{"compound": "Ga_Hf near the a-HfO2/a-InGa3Zn2O8 interface", "system": "0.8 Å from interface 2 in a-HfO2, coordinated by 6 O", "method": "DFT-HSE06", "remark": "one site in one model", "total spin magnetization in charge state 0 [Bohr magnetons]": 1, "nearest-neighbour distance of the Ga atom (Ga–O), q = 0 [Å]": 1.845, "net atomic charge on the Ga atom from IAO population analysis, charge state 0 [e]": 1.04, "maximum on-site spin moment from Hirshfeld partitioning, on O, charge state 0 [Bohr magnetons]": 0.48}
{"compound": "pristine (110) face of RuAl", "system": "ordered monolayer of the phosphonic acid C18H39O3P (R-PO(OH)2 → RPO3H* + ½ H2, R = octadecyl), 3.19 molecules/nm², 2 per cell", "method": "r²SCAN+rVV10 on rev-vdW-DF2 geometries", "remark": "not checked against measurements; r2SCAN+rVV10's magnetism here may be an artefact", "per-molecule reaction energy ΔEr (from the uncoated surface and gaseous reactant, ΔEr < 0 favorable) [eV]": -3.53, "substrate workfunction (WF) before SAM deposition [eV]": 4.81}
{"compound": "bare tetragonal SrTiO3(001), TiO2-ended", "system": "ordered monolayer of the carboxylic acid C13H26O2 (R-COOH → RCOO* + H*, R = dodecyl, H* on a surface anion), 4.95 molecules/nm², 3 per cell", "method": "rev-vdW-DF2", "remark": "not checked against measurements", "per-molecule reaction energy ΔEr (from the uncoated surface and gaseous reactant, ΔEr < 0 favorable) [eV]": -2.66, "ΔE_rxn per unit area (vs uncoated surface + gas, negative if exothermic) [eV/nm²]": -13.2}
{"compound": "thermal ALD of Mo2N on Mo/N-terminated β-Mo2N(001) from MoH2Cp2, then (CH3)2NNH2", "system": "doses: 10 Pa for 2 s then 100 Pa for 10 s, with 5 s purges", "method": "a mean-field microkinetic model on rev-vdW-DF2 (worse than guessing on published processes)", "remark": "this model missed its lab check; the model lacks some of a nitride's states, so a lack of growth may be false; the precursor already loosens a ligand as it lands; the model has no sink for the precursor's carbon, so any that stays limits growth; no growth of Mo2N, with solid C favoured; that may be false, as this functional puts deposition too far uphill", "net Mo growth per cycle at 100 °C [atoms/nm²]": 0.00, "net N growth per cycle at 100 °C [atoms/nm²]": 0.00, "net Mo growth per cycle at 200 °C [atoms/nm²]": 0.00, "net N growth per cycle at 200 °C [atoms/nm²]": 0.00, "net Mo growth per cycle at 300 °C [atoms/nm²]": 0.00, "net N growth per cycle at 300 °C [atoms/nm²]": 0.00}